DFT results

Task: estimate the DFT (PBEsol) result for Hf₃Pd₂Ti in P4mm ((001) in-plane biaxial strain of -0.8%).
Answer: lowest optical phonon at the zone centre (negative if imaginary) 66.54 cm⁻¹

Task: estimate the DFT (PBEsol) result for Hg₆In₃Nb₂Ta in Cmmm.
Answer: lowest optical phonon at the zone centre (negative if imaginary) 13.41 cm⁻¹

Task: estimate the MACE-MPA-0 (machine-learned potential) result for Se₃Ti₂ in R3̄c (under biaxial strain of +1% in the (0001) plane, other dimensions fixed).
Answer: lowest optical phonon at the zone centre (negative if imaginary) 57.64 cm⁻¹

Q: What does DFT (PBEsol) give for Ta3W5 in Pmm2?
A: The lowest optical phonon at the zone centre (negative if imaginary) is 104.4 cm⁻¹, the electron-phonon coupling constant λ is 0.650 and the electrons' mean free path at 300 K is 3.318 nm.

Task: estimate the DFT (PBEsol) result for wurtzite CSi (+0.8% uniaxial strain parallel to [11̄00]).
Answer: lowest optical phonon at the zone centre (negative if imaginary) 252.8 cm⁻¹, mean lattice thermal conductivity at 300 K 466.5 W/(m K), lattice thermal conductivity across the c axis at 300 K 489.5 W/(m K), lattice thermal conductivity along the c axis at 300 K 420.6 W/(m K) and mean lattice thermal conductivity at 300 K with a single isotope of each element 525.8 W/(m K)
Measurements on CSi (6H, P63mc) find a thermal conductivity of 4.9 W/(cm K) (single crystal, in the basal plane, 300 K, n-type, N impurity 1e17 per cm3, longitudinal heat flow). Measurements on unstrained CSi (6H, P63mc) find a thermal conductivity of 273 W/(m K) (single crystal, along c, 300 K, semi-insulating). Measurements on unstrained CSi (phase not stated) find a thermal conductivity of 5 W/(cm K) (approximate).

Q: What does DFT (PBEsol) give for rock-salt SnTe (+1% uniaxial strain parallel to [110])?
A: The lowest optical phonon at the zone centre (negative if imaginary) is 10.05 cm⁻¹.

Q: What does DFT (r2SCAN) give for In₄PSb₃ in Cm (-1% uniaxial strain parallel to [001])?
A: The lowest optical phonon at the zone centre (negative if imaginary) is 30.85 cm⁻¹.

Task: estimate the hybrid DFT (HSE06) result for Cl₄K₂NaRb in P2/m.
Answer: lowest optical phonon at the zone centre (negative if imaginary) 45.36 cm⁻¹

Q: What does DFT (PBEsol) give for PSb₃Y₄ in Cmmm (lattice fixed to that of Sc₄PSb₃)?
A: The lowest optical phonon at the zone centre (negative if imaginary) is 76.19 cm⁻¹.

Task: estimate the DFT (r2SCAN) result for In₃Pd₂ in P3̄m1 (-2% uniaxial strain parallel to [112̄0]).
Answer: lowest optical phonon at the zone centre (negative if imaginary) 91.04 cm⁻¹

Task: estimate the PET-OMat-S (machine-learned potential) result for Co6ZnGaPb4 in P6/mmm.
Answer: lowest optical phonon at the zone centre (negative if imaginary) 53.59 cm⁻¹

Task: estimate the PET-MAD-S 1.6 (machine-learned potential) result for K₂O₃Ti in Imm2.
Answer: lowest optical phonon at the zone centre (negative if imaginary) 108.1 cm⁻¹, mean lattice thermal conductivity at 300 K 3.399 W/(m K) and mean lattice thermal conductivity at 300 K with a single isotope of each element 3.407 W/(m K)

Task: estimate the DFT (r2SCAN) result for LaPt₂ScZn in I4̄m2 (under biaxial strain of +3% in the (001) plane, other dimensions fixed).
Answer: lowest optical phonon at the zone centre (negative if imaginary) 59.01 cm⁻¹

Q: What does CHGNet 0.3.0 (machine-learned potential) give for InNbO4 in P2/c (at 2 GPa)?
A: The lowest optical phonon at the zone centre (negative if imaginary) is 97.97 cm⁻¹.

Task: estimate the DFT (PBEsol) result for Al₄IrRh₃ in P4/mmm.
Answer: lowest optical phonon at the zone centre (negative if imaginary) 85.38 cm⁻¹, resistivity from phonons at 300 K (in the basal plane) 4.909 μΩ cm, resistivity from phonons at 300 K (along c) 5.344 μΩ cm, electron-phonon coupling constant λ 0.134 and electrons' mean free path at 300 K 58.31 nm

Q: What does DFT (r2SCAN) give for Ba4N2HBr in R-3m (+1.5% biaxial strain in the (0001) plane, other dimensions held)?
A: The lowest optical phonon at the zone centre (negative if imaginary) is 23.75 cm⁻¹, the mean electronic relative permittivity is 5.333 and the long-wavelength refractive index (mean over directions) is 2.309.